Calculated properties

the Boltzmann equation for a metal (on r2SCAN's electron-phonon coupling, with PBEsol's spin-orbit correction) run on BaHg2Sn2 (space group P4/nmm), spin-orbit: if heavy finished: r2SCAN electron-phonon resistivity at 300 K, SOC-corrected where applicable = 62.11 uOhm cm, phonon-limited resistivity along the most conductive direction at 300 K = 47.93 uOhm cm, resistivity anisotropy ρ_max/ρ_min = 3.18, conduction-electron mean free path at 300 K calculated with r2SCAN plus any correction for spin-orbit interaction = 4.6 nm, Drude momentum relaxation time of electrons at 300 K in r2SCAN, with any spin-orbit coupling correction included = 5.4 fs, electrical resistivity of a square nanowire 8 nm wide at 300 K (r2SCAN, with any SOC correction) = 74.0 uOhm cm
the Boltzmann equation for a metal (on r2SCAN's electron-phonon coupling, with PBEsol's spin-orbit correction) run on tetragonal TaW2 (space group I4/mmm), spin-orbit: if heavy finished: r2SCAN electron-phonon resistivity at 300 K, SOC-corrected where applicable = 5.64 uOhm cm, electrical resistivity due to phonon scattering at 300 K in the direction of highest conductivity (r²SCAN plus any spin-orbit coupling correction) = 5.25 uOhm cm, maximum-to-minimum directional resistivity ratio from r2SCAN with any spin-orbit coupling correction = 1.26, conduction-electron mean free path at 300 K calculated with r2SCAN plus any correction for spin-orbit interaction = 20.3 nm, electron mean free time in the Drude model at 300 K = 21.52 fs, electrical resistivity of a square nanowire 8 nm wide at 300 K (r2SCAN, with any SOC correction) = 19.5 uOhm cm
phonons alone in r2SCAN, at 300 K run on cubic Ti2MoIn (space group Fm-3m), spin-orbit: if heavy finished: r2SCAN electron-phonon resistivity at 300 K, SOC-corrected where applicable = 29.65 uOhm cm, conduction-electron mean free path at 300 K calculated with r2SCAN plus any correction for spin-orbit interaction = 5.1 nm
phonons alone in r2SCAN, at 300 K run on monoclinic La2Y2Rh3 (space group C2/m), spin-orbit: if heavy finished: r2SCAN electron-phonon resistivity at 300 K, SOC-corrected where applicable = 56.59 uOhm cm, conduction-electron mean free path at 300 K calculated with r2SCAN plus any correction for spin-orbit interaction = 3.8 nm